DFT results

compound  case  functional  remark  result
second intermediate in the aqueous cleavage of the Si-N bond of Si(NH2)(OH)2-NH2 (a cluster model of silicon nitride) by acid hydrolysis with H3O⁺  3 further explicit waters, etchant at 1 mol/L, associative path; at this point: adduct  ωB97M-V/SMD//B3LYP-D4  -  Si(central)–N(leaving) Wiberg index 0.41; intrinsic atomic orbital (IAO) charge on the Si center 1.82 e; partial charge on the leaving nitrogen from intrinsic atomic orbital analysis -0.77 e
NiAl(110) with 4.3 Br per nm² on its terrace  etch step *AlBr + *Br → AlBr2(g) (the Al is an adatom, and takes Br from the terrace), cell area 0.92 nm²  r2SCAN+rVV10  not checked against measurements  ΔE$_{rxn}$ (to adsorbed products) -0.22 eV; reaction energy to the most stable adsorbed product state found -0.34 eV
dried amorphous SiO2, with strained, exposed Si and 1.4 free OH per nm²  reaction BCl3 → BCl2* + Cl* (opening one of the surface's Si-O bonds), 1.45 nm² cell, gas at 10 Pa  transition-state theory on HSE06-D3(BJ)//r2SCAN+rVV10  r2SCAN+rVV10 missed its lab check on sticking probabilities; one patch of a glass that a learned potential made; the slab has a lower form  Arrhenius activation energy of the surface reaction starting from the adsorbed state at 250 °C 0.33 eV; log10 of the first-order rate constant for reaction of the adsorbed species, in s⁻¹, at 250 °C 10.2; log10 of the backward rate constant (s⁻¹) at 250 °C -1.4; lg(r$_f$ / s⁻¹) per site, reverse reaction excluded, T = 250 °C 3.0
clean Pt(111)  reaction Hf(NMe2)4 → C8H23HfN4* + H* (by C-H scission; Hf(NMe2)4 = tetrakis(dimethylamido)hafnium) at a full inhibitor layer of acetylacetone (enol) (bound by Hacac → C5H7O2* + ½ H2; 2.4 per nm²), less one molecule per cell,, supercell area of 1.67 nm²  r2SCAN+rVV10  -  Bader charge of the reacting C atom at the transition state 0.61 e; Bader charge of the reacting H atom at the transition state -0.03 e
InGaZnO$_4$ with an amorphous structure  O atom (of a hydroxyl; neighbours Ga at 1.91 Å (which has 4 O), In at 2.21 Å (6 O); H at 0.974 Å; 0.97 Å from the defect) at interstitial H (charge -1; as a hydroxyl; nearest metals Ga at 2.5 Å, Ga at 2.7 Å, In at 2.7 Å, Zn at 2.7 Å and Ga at 2.8 Å)  HSE06 ΔSCF on r2SCAN geometries  a learned potential made the glass; it may ionize in a larger cell; metals trap two of the electrons, and in HSE06 such forms are almost never as stable as charge +1; includes a lasting rearrangement of the glass; without the cell's charged background, about 0.2 eV higher per unit of positive charge  O 1s binding energy relative to the average for oxygen in the defect-free film 1.64 eV
TiF$_4$ adsorbed on the Si-terminated C54-TiSi$_2$(111) surface precovered with 8.8 Si atoms/nm²  A = 1.36 nm²  rev-vdW-DF2  -  longest Ti–F bond in the adsorbed species 1.78 angstrom
neutral B atom interacting with a neutral Ta atom in vacuum  lowest electronic state found, positive when Ta carries the partial positive charge  scalar-relativistic r2SCAN  -  dipole moment function μ(R) at R = 0.45 Å 1.10 D; dipole moment function μ(R) at R = 0.5 Å 1.24 D; dipole moment function μ(R) at R = 0.6 Å 1.80 D; dipole moment function μ(R) at R = 0.7 Å 2.41 D; dipole moment function μ(R) at R = 0.8 Å 2.98 D; dipole moment function μ(R) at R = 0.9 Å 0.02 D
SnClI⁺ formation from gas-phase SnClI$_2$ (e⁻ + SnClI$_2$ → SnClI⁺ + I + 2e⁻)  -  PBE0-D3(BJ)//ωB97X-D3(BJ)  not checked against measurements  thermochemical threshold E$_{th}$(0 K) 10.16 eV
neutral In–P bond hydrolysis in In(OH)$_2$(H$_2$O)–PH$_2$ (InP cluster model) in water  no further explicit waters, etchant at 1 mol/L, hydrolysis  DLPNO-CCSD(T)/CBS//B3LYP-D4 plus ωB97M-V/SMD solvation  this method missed its lab check; the change with temperature is unreliable; a lower path may exist; the metal has fewer neighbors than in many solids, so may react far more easily than its film; the metal may hold too few waters; ωB97M-V's barriers on metals are below measured ones  log10 of the Eyring rate constant per bond (s⁻¹) in pure water at 80 °C -8.2; log10 of the Eyring rate constant per bond (s⁻¹) in pure water at 160 °C -5.1
HfO2/SiO2 on Si(001) (model 2)  model's 3 O atoms bonded to one Hf and one Si in the amorphous HfO2 in a stack  PBEsol on HSE06 geometries  atoms' shifts narrowly missed their lab check; one small model of the interface; includes this model's interface dipole  avg. initial-state O 1s CLS w.r.t. the average BE within a-SiO$_2$ on the upper channel face -0.96 eV; lowest initial-state O 1s chemical shift referenced to the average binding energy in the interior of the amorphous SiO$_2$ on the upper channel surface -1.29 eV; initial-state shift of the oxygen 1s binding energy (highest value, relative to the mean inside the amorphous SiO$_2$ on the channel's upper face) -0.71 eV
gaseous IrO4⁻  triplet, anion of: iridium tetroxide  B2GP-PLYP-D3(BJ)//ωB97X-D3(BJ)  the singlet is spin-contaminated, so the true gap is probably about twice this  E$_{el}$(S = 0) − E$_{el}$(S = 1) 0.15 eV
(0001) surface of fluorinated α-Al$_2$O$_3$, 15.3 F atoms/nm²  reaction AlH2* + F* + SiH4(g) → AlH3* + SiH3F(g) at a top Al atom (originally bonded to 3 O and 3 F), cell area 1.37 nm²  rev-vdW-DF2//r2SCAN+rVV10  not checked against measurements  reaction energy of ligand uptake 0.91 eV
gaseous CoF(CO)3  name: tricarbonylfluorocobalt  ωB97M-V//ωB97X-D3(BJ)  a ground state's spin is unsure  Co 3d character of the vertically ionized orbital 63 %; C 2p character of the vertically ionized orbital 13 %; O 2p character of the vertically ionized orbital 10 %; F 2p character of the vertically ionized orbital 9 %; r$_{rms}$ of the orbital vacated on vertical ionisation 1.4 angstrom
CoCp(CO)2 adsorbed on bare TiN(100)  intact molecule, surface coverage 0.86 nm^-2  r2SCAN+rVV10  this method missed its lab check; partly dissociated, with a bond stretched by over 18%  adsorption energy, defined as E(adsorbate/surface) − E(surface) − E(free adsorbate) -1.81 eV
gas-phase reaction SiH4 + H2O → SiH3(OH) + H2  -  r2SCAN-D4//PBE0-D3(BJ)  -  ΔrH(298 K) -71.6 kJ mol⁻¹
(0001) surface of β-Si$_3$N$_4$ bearing 6.0 NH$_2$ and 6.0 NH per square nanometer  band of the rock of NH2 bonded to Si (the higher in wavenumber of 2 such; 5 modes per cell) at the reacting site after the step N-MoF5* + N2H4 → N-MoF4(NHNH2)* + HF (earlier: MoF6 binds at N-H and loses F as HF; one surface proton had also moved), simulation cell of 1.5 nm²  r2SCAN+rVV10  not checked against measurements; the product may have lower forms; less sure, as it couples to atoms that were held  surface-normal component of the infrared intensity per cell 13 km/mol
amorphous organosilicate dielectric (SiCOH) with a CH$_2$ bridge fraction of 0.25 (model composition Si$_{32}$C$_{16}$O$_{48}$H$_{32}$)  reaction Si-C + HF → Si-F + H-C of one molecule with one Si-C bond, one bond chosen for product stability, 1.87 Å long, coordination 2 O + 2 C at the attacked Si and 2 H + 2 Si at the leaving C, angles to the bond at that C 107°, 111°, 116°  transition-state theory on r2SCAN+rVV10  not checked against measurements; the glass is a bond-switching model; no tunnelling or back reaction  log10 of the frequency factor in s⁻¹ at 25 °C, zero-point term included 13.9; log10 rate coefficient (s⁻¹, molecule already at the bond, 400 °C) -0.2; log10(r/s⁻¹) for the per-bond rate r at 400 °C and an equilibrium gas pressure of 1 bar -3.2; log10 of the frequency factor in s⁻¹ at 400 °C, zero-point term included 12.9; log10 rate coefficient (s⁻¹, molecule already at the bond, 900 °C) 5.1; log10(r/s⁻¹) for the per-bond rate r at 900 °C and an equilibrium gas pressure of 1 bar 0.7
SiGe:Bi (F-43m, N_Bi = 8.7×10²⁰ cm⁻³, 3.7% of Si sites)  atomically ordered alloy, neutral dopants on a regular lattice, r2SCAN cell of the dopant-free crystal, SOC off  r²SCAN  the same calculation in HSE06 missed its lab check  Drude effective mass of the dopant-free host with as many conduction electrons, modelled with rigid bands 0.377 mₑ; unscreened ħω_p (undoped host, rigid bands, same electron concentration) 1.78 eV
amorphous indium gallium zinc oxide with an atomic ratio of In:Ga:Zn = 1:4:1  Ga atom (bonded to 4 O; 3.82 Å from the defect) at interstitial H (charge +1; as a hydroxyl; nearest metals Ga at 2.3 Å, Zn at 2.5 Å, Ga at 2.5 Å, Ga at 2.5 Å and Zn at 2.8 Å)  r²SCAN  such values missed their lab check; a learned potential made the glass  ⁷¹Ga QCC (C_Q) 13.4 MHz; EFG tensor asymmetry 0.20
bimolecular oxidative-addition reaction between PtCl2(CO)(g) and HCl(g) producing PtHCl3(CO)(g)  -  PBE0-D3(BJ)//ωB97X-D3(BJ)  the same calculation in ωB97M-V missed its lab check on activation energies  activation enthalpy ΔH‡ at 298 K for the singlet pathway from isolated reactants 6.7 kJ mol⁻¹
HF + Si(OH)$_3$(SiH$_2$OH) → SiH$_3$(OH) + SiF(OH)$_3$ (in water)  pure water as a continuum only, non-dissociated solutes at 1 mol/L  ωB97M-V/SMD//B3LYP-D4  checked against only a few measurements; the continuum hydrates HF too weakly  Gibbs free energy change for the reaction at 25 °C -173.0 kJ mol⁻¹; electronic energy difference ΔE$_{el}$ (products minus reactants) -163.9 kJ mol⁻¹
bare Ru(0001)  acetylacetone (enol) adsorbed, 1.01 nm² cell, gas at 10 Pa  transition-state theory on r2SCAN+rVV10  -  log10 θ$_{mol}$,eq (fractional, non-reactive) at 250 °C 0.0
Ir(111)-(2×2) with 0.25 ML of O in fcc sites  C atom (bonded to H, 2 C and Ir, and to Ir of the surface) of intact adsorbed (1,3-cyclohexadiene)(methylcyclopentadienyl)iridium, coverage = 0.98/nm2  r2SCAN on r2SCAN+rVV10 geometries  -  ground-state q$_{Bader}$(C) -0.17 e; final-state Bader charge of C, including the core-hole charge -1.02 e; extra electrons in the adsorbate's Bader volumes with the core hole relative to the ground state (overestimate of charge transfer) 0.62
oxygen-vacancy–sulfur complex near the interface of an amorphous HfO$_2$ film on amorphous InGa$_3$Zn$_2$O$_8$  0.7 Å into the a-InGa$_3$Zn$_2$O$_8$ from interface 1  HSE06  one site in one model; this method missed its lab check  33S isotropic hyperfine interaction at the main spin-bearing atom, charge state +1 17.1 MHz
gas-phase reaction Sn(NEt2)4 + NH3 → Sn(NH2)(NEt2)3 + HNEt2  -  transition-state theory on ωB97M(2)//PBE0-D3(BJ)  not checked against measurements; the barrier from the reactants' complex may be much higher  log10 of the reaction frequency per molecule (s⁻¹) in 100 Pa of co-reactant at 200 °C -3.4; log10 of the reaction frequency per molecule (s⁻¹) in 100 Pa of co-reactant at 300 °C -2.5; log10 of the reaction frequency per molecule (s⁻¹) in 100 Pa of co-reactant at 400 °C -1.8
amorphous TiO2 with 4.1 OH per nm²  reaction O-H* + TiCl4 → O-TiCl3* + HCl at a full inhibitor layer of butanethiol (bound by BuSH + OH* → C4H9S* + H2O; 2.7 per nm²), 1.46 nm² cell  optB88-vdW//r2SCAN+rVV10  not checked against measurements; one patch of a glass that a learned potential made  ΔE, separated reactants → adsorbed products -0.76 eV
bare Cu(111)  reaction SiMe2(tBu)(NMe2) → SiMe2(tBu)* + NMe2* (SiMe2(tBu)(NMe2) = (tert-butyl)(dimethylamino)dimethylsilane), 0.88 nm² cell, gas at 10 Pa  transition-state theory on optB88-vdW//r2SCAN+rVV10  r2SCAN+rVV10 missed its lab check on sticking probabilities; with estimated vibrations  log10 of the first-order rate constant for reaction of the adsorbed species, in s⁻¹, at 250 °C -8.4
NiBr(g) + e⁻ → Ni⁻(g) + Br(g)  -  PBE0-D3(BJ)//ωB97X-D3(BJ)  not checked against measurements; includes a large, rough spin-orbit shift  thermochemical threshold E$_{th}$(0 K) 2.30 eV
amorphous indium gallium zinc oxide with an atomic ratio of In:Ga:Zn = 1:3:2  Zn atom (bonded to 4 O at 1.88 to 2.04 Å), melt-quench model no. 4, without defects  LAK on r2SCAN geometries  such values missed their lab check; a learned potential made the glass  ⁶⁷Zn C_Q -23.8 MHz
TiO$_2$ in the rutile structure with Hf occupying 1 of the Ti sites in 8 formula units  epitaxial (110) film fully strained on SnO$_2$, monoclinic Cm phase  r2SCAN+rVV10  not checked against measurements; functionals give different space groups; for one orientation of the dopants  strain energy referenced to the fully relaxed, stress-free cell 197.4 meV per formula unit; mean of the two in-plane principal stresses (tension taken as positive) 14.4 GPa; in-plane lattice-mismatch strain via basal parameter a (negative if compressive) 2.74 %; in-plane strain imposed via lattice parameter c (positive = tensile) 7.18 %
wurtzite-type Al$_{0.67}$Sc$_{0.33}$N(0001) capacitor with N-terminated TaN(111) electrodes at zero bias  t$_{FE}$ = 8 cation layers, ordered alloy (minority-cation zigzag chains), B1-TaN strained to match the FE, single domain, abrupt electrode/FE interfaces  r2SCAN+rVV10  not checked against measurements  average out-of-plane polar cation–anion displacement in the bulk 0.50 angstrom
β-gallia  H–O complex (H$_{i}$–O$_{i}$), charge -1, C1 but nearly Cs symmetry, atom: the defect's O, with 1 H, 3 Ga and 3 O as neighbours  r²SCAN  -  Einstein frequency along the stiffest axis (all other atoms fixed) 952 cm^-1; middle principal Einstein frequency of the atom with the rest of the lattice held fixed 636 cm^-1; ν̃_E (softest axis, all other atoms fixed) 451 cm^-1